Calculated properties

compound, space group, case, theory, remark, result, lab value
CaHfS3, P3m1, on the lattice of SrHfS3, DFT-PBE, without LO-TO splitting, top optical phonon 324 cm⁻¹, -
TaSi4C3Ge2, "P3m1, No. 156", P = 1 GPa, rVV10, -, change in volume -1.077 %, -
nickel chromate, "Cmcm, No. 63", -, DFT-PBE, -, largest spin moment on one atom 1.394 μB, -
VPtS4, P2/m, -, PBE+D3(BJ), -, volume 17.4 Å³ per atom, -
Cd5S3Se2, "R3m, No. 160", -, DFT-PBEsol, -, lattice constant a 4.194 Å; lattice constant c 51.46 Å; density 5.186 g/cm³; mean distance to the nearest neighbour 2.546 Å; shortest distance from Cd to its first shell of neighbours 2.522 Å; longest distance from Cd to its first shell of neighbours 2.635 Å, -
intermetallic TiMoNb2Co8, "P3m1, No. 156", -, DFT-PBEsol, -, density 9.303 g/cm³; mean distance to the nearest neighbour 2.437 Å; lattice constant a 4.666 Å; lattice constant c 7.584 Å; mean distance from the Mo site to its 16 nearest neighbours 2.745 Å, -
GeSiO4, "Cmmm, No. 65", "ε_[001] = -1%, uniaxial", DFT-PBEsol, -, lattice constant a 6.107 Å; lattice constant b 6.157 Å; lattice constant c 2.767 Å; density 5.258 g/cm³; mean distance to the nearest neighbour 1.812 Å; shortest distance from O to its first shell of neighbours 1.796 Å, -
CoCrGe2, P21, -2% uniaxial strain along [001], DFT-PBE, -, lattice constant a 4.774 Å; lattice constant b 4.667 Å; lattice constant c 4.661 Å; density 8.193 g/cm³; mean distance to the nearest neighbour 2.392 Å; shortest distance from Co to its first shell of neighbours 2.367 Å, -
WMoSeS2Te, -, "sheet, uniaxially strained by +1.6% along a shortest lattice vector", DFT (LDA), doubtful, electron affinity 4.77 eV, -
Mg2Hg4S5Se, "P3m1, No. 156", -, HSE06@PBE, -, calculated band gap 0.96 eV, -
Cu2ScAlO4, P-3m1, -, DFT-PBEsol, doubtful, hole mass (harmonic mean over directions) 1.295 m_e, -
Ta2Mo2S7Se, "P3m1, No. 156", -, DFT (LDA), doubtful: it includes the strain energy of another functional's geometry, energy of formation -1.11 eV per atom, -
indium gallium copper oxide InGaCuO4, "R3m, No. 160", "uniaxial strain ∥ [11-20]: +1.5%, transverse dimensions constant", r²SCAN+D4, -, density of states within about 0.2 eV of the Fermi level 0.136 states/eV per atom; spin polarisation near the Fermi level -93.39 %; largest spin moment on one atom 0.673 μB, -
chromium molybdenum oxide CrMoO6, -, sheet, HSEsol, "doubtful: the run may have ended in a false, metastable or unconverged electronic or spin state", calculated smallest direct gap 2.545 eV, -
gallium aluminum oxide GaAlO3, "R32, No. 155", P = 7.5 GPa, PET-OMAD-S (machine-learned potential), without LO-TO splitting, top optical phonon 727 cm⁻¹, -
InGaAsSb, Pmm2, -, DFT-PBEsol, -, volume 28.4 Å³ per atom, -
InBTeF4, "F-43m, No. 216", -, DFT-PBEsol, -, density of states within about 0.2 eV of the Fermi level 0.079 states/eV per atom, -
ZnSe, P4/nmm, -, DFT (LDA), -, calculated band gap 1.50 eV, "ZnSe (F-43m): band gap = 2.67 eV (300 K, direct)"
B2NAs, "P3m1, No. 156", -, PET-OMat-S (machine-learned potential), -, volume 9.9 Å³ per atom, -
GeSi3, "R3m, No. 160", (0001) plane strained biaxially by +2.4%, MACE-MPA-0 (machine-learned potential), -, "energy relative to the unstrained cell 13.04 meV/atom; mean in-plane stress, positive in tension 3.948 GPa", -
Ca7La, P-6m2, -1% biaxial strain in the (0001) plane, DFT-PBEsol, -, volume 39.1 Å³ per atom, -
Ag3Fe, Fm-3m, -, DFT-PBE, -, density of states within about 0.2 eV of the Fermi level 0.787 states/eV per atom; mean Fermi velocity 3.965 10⁵ m/s; spin polarisation near the Fermi level -62.34 %; largest spin moment on one atom 2.969 μB, -
cadmium tin sulfide Cd3SnS4, "Pm-3m, No. 221", -, DFT-PBEsol, -, density of states within about 0.2 eV of the Fermi level 0.156 states/eV per atom; shear modulus (Hill average) 35.40 GPa; Young's modulus (Hill average) 92.36 GPa; Poisson's ratio (Hill average) 0.305; longitudinal speed of sound in a polycrystal 4.604 km/s; transverse speed of sound in a polycrystal 2.441 km/s, -
cubic BaFeO3, "Pm-3m, No. 221", (001) plane strained biaxially by -0.5%, DFT (r2SCAN), -, density of states within about 0.2 eV of the Fermi level 0.149 states/eV per atom; spin polarisation near the Fermi level 37.50 %; largest spin moment on one atom 3.382 μB, -